Computed values

1. CuZn2GaS4 (space group I-42m), Zn vacancy: r2SCAN with HSE06 band edges (remark: further charges may be stable) trap level Et − Ev (-2/-1) 0.91 eV, trap depth Ec − Et (-2/-1) 1.72 eV
2. Zn2Sn2As3N (space group C2), C on N's site: r2SCAN with HSE06 band edges trap level Et − Ev (-1/0) 0.01 eV, trap depth Ec − Et (-1/0) 0.27 eV